First-principles data

Task: estimate the LDA+SOC result for Cu7Ag in Fm-3m.
Answer: ΔH$_{f}$ 0.06 eV atom⁻¹

Q: What does r2SCAN give for MgCdZnPbS4 in I-4?
A: The ΔH$_{f}$ is -0.93 eV atom⁻¹.

Q: What does HSE06 give for LaSeCl in Pnma?
A: The ΔH$_{f}$ is -2.44 eV atom⁻¹.

Q: What does r2SCAN give for GaAgNaBO$_{4}$ in I$\bar{4}$?
A: The ΔH$_{f}$ is -1.87 eV atom⁻¹.

Q: What does PET-MAD-S 1.6 (machine-learned potential) give for Ga$_{2}$ZnBaGe in I$\bar{4}$m2?
A: The ΔH$_{f}$ is -0.43 eV atom⁻¹.

Q: What does r2SCAN give for Hf4PbC2As in P-6m2?
A: The ΔH$_{f}$ is -0.97 eV atom⁻¹.

Q: What does PET-OMat-S (machine-learned potential) give for Al$_{2}$Cu$_{3}$CoHf$_{2}$ in P3m1?
A: The ΔH$_{f}$ is -0.38 eV atom⁻¹.

Task: estimate the rev-vdW-DF2 result for RhTeBr in P3m1.
Answer: ΔH$_{f}$ -0.53 eV atom⁻¹

Task: estimate the SCAN result for tetragonal scheelite BVO (remark: doubtful: it includes the strain energy of another functional's geometry).
Answer: ΔH$_{f}$ -2.11 eV atom⁻¹

Q: What does WC give for AlVO4 in Cmcm (remark: doubtful: it includes the strain energy of another functional's geometry)?
A: The ΔH$_{f}$ is -2.65 eV atom⁻¹.

Task: estimate the r2SCAN result for CdAu$_{2}$SiS$_{3}$Te in Cm.
Answer: ΔH$_{f}$ -0.32 eV atom⁻¹

Task: estimate the r²SCAN+D3(BJ) result for CaSbTe3 in R-3.
Answer: ΔH$_{f}$ -0.67 eV atom⁻¹

Q: What does rVV10 give for C$_{8}$H$_{6}$N$_{2}$O$_{2}$S$_{4}$ in P$\bar{1}$?
A: The ΔH$_{f}$ is -0.22 eV atom⁻¹.

Task: estimate the SevenNet-l3i5 (machine-learned potential) result for Al$_{2}$NiRu$_{4}$Ta in R$\bar{3}$m.
Answer: ΔH$_{f}$ -0.46 eV atom⁻¹

Q: What does LDA give for 9R-barium germanate?
A: The ΔH$_{f}$ is -2.61 eV atom⁻¹.

Task: estimate the MS-B86bl result for Ir7Al3 in C2/m (remark: doubtful: it includes the strain energy of another functional's geometry).
Answer: ΔH$_{f}$ -0.45 eV atom⁻¹